We ran r2SCAN on r2SCAN+rVV10 geometries on a surface O atom (bonded to Mo of the adsorbate; 1.9 Å above the adsorbate-free surface's top heavy atom) beside reacted MoF6 (turned into F6MoO (with O from the slab, on In and Zn)) on InGaZnO<sub>4</sub> (amorphous, 6.9 surface OH per nm²) (areal coverage of 0.86 per square nanometer) (remark: one small patch, and a learned potential made the glass; the surface is metastable, as it has a lower form; other products may be lower) and found that its Bader effective charge of oxygen in the ground state is -0.69 e.

When the reactant complex of the gas-phase ligand exchange Ni(CH2CHCH2)Cp + AlH3 → NiH(CH2CHCH2) + AlH2Cp (singlet) is calculated with r2SCAN-D4//ωB97X-D3(BJ) (remark: not checked against measurements), the H(298 K) − ΣH(free reactants, 298 K) is -47.1 kJ/mol.

We ran r2SCAN ΔSCF on r2SCAN+rVV10 geometries on a W atom (in C12H31N4W; bonded to 4 N, and to O of the surface) of reacted W(NtBu)2(NMe2)2 (turned into C12H31N4W (with H from the slab, on O)) on alpha-quartz SiO<sub>2</sub>(0001) bearing 9.7 geminal silanol groups per square nanometer (areal coverage of 0.70 per square nanometer) (remark: its lab check passed, but had no case like this; its calibration, in a metal, may not carry over; other products may be lower; less sure for a transition metal in a compound) and found that its binding energy E<sub>b</sub> of the tungsten 4f7/2 level with respect to the vacuum level of the surface without adsorbates (calibrated to one measured line) is 38.65 eV.

We ran optB88-vdW//rev-vdW-DF2 on Ru(EtCp)(dmpd) adsorbed on Ru(0001) precovered with 3.8 NH per nm² (1.59 nm² cell, dmpd: 2,4-dimethylpentadienyl) (remark: the same calculation in rev-vdW-DF2 missed its lab check on clean surfaces) and found that its surface binding energy of the adsorbate, E<sub>b</sub> (negative if bound) is -0.95 eV and its ΔE<sub>ads</sub> relative to the clean surface (positive = weaker adsorption) is 0.54 eV.

When a slab model of the monoclinic HfO<sub>2</sub> (110) surface (P21/c, free-standing, 8 cation layers) (adsorbate density 1 HCl/38 Å² on each face) is calculated with r2SCAN+rVV10 (remark: not checked against measurements), the mean cation–chlorine bond length for 1-fold coordinated surface chlorine is 2.40 Å, the average atoms-in-molecules (AIM) charge per surface Cl atom bonded to 1 cation is -0.69 e, the mean cation–O bond length for 3-coordinate O at the surface is 2.08 Å, the mean Bader charge q<sub>B</sub> of μ_3-O at the surface is -1.29 e, the mean surface M–(μ_2-OH) distance is 2.15 Å and the mean QTAIM charge of surface OH with 2 nearest-neighbour cations is -0.68 e.

When Hf in an interstitial position in diamond cubic Si (Fd-3m) (charge +1, spin 3/2, about Td symmetry, nucleus: Si with 4 Si at 2.34 to 2.46 Å and 1 Hf at 2.80 Å, 2.8 Å from the atom with the most spin, mean of 6 alike) is calculated with HSE06 (remark: the isotropic part lacks core polarization), the ²⁹Si principal hyperfine coupling constant (smallest in magnitude) is 3.84 MHz, the intermediate-magnitude principal value of the ²⁹Si hyperfine tensor is 3.91 MHz and the largest-magnitude principal component of A(²⁹Si) is -8.27 MHz.

We ran optB88-vdW//rev-vdW-DF2 on the reaction Mo(acac)* + O* → Mo(CH3C(O)CHC(CH2)O)* + OH* on Mo(321) (acac: acetylacetonate) (remark: the same calculation in rev-vdW-DF2 missed its lab check; the barrier may be too low, as DFT didn't follow the whole path) and found that its transition-state energy relative to the separately adsorbed reactants is 1.16 eV.

When Cu in an interstitial position in c-BN (-1 charge state, excluding phonon scattering by free carriers) is calculated with HSE06 (partly with r2SCAN force constants) + T-matrix and Boltzmann transport (remark: the same calculation in r2SCAN missed its lab check on dopants that give free carriers; the defect's scattering is probably a little low; from a small supercell, whose images affect the defect strongly), the lattice heat conductivity for 1 × 10¹⁷ defects per cubic centimetre at 300 K is 897 W/(m K), the lattice component of the thermal conductivity at 300 K with 1 × 10¹⁸ defects per cm³ is 843 W/(m K), the lattice thermal conductivity (LTC) with 1 × 10^19 defects/cm^3 at T = 300 K is 617 W/(m K) and the lattice thermal conductivity at 300 K for a defect concentration of 1 × 10²⁰ cm⁻³ is 259 W/(m K).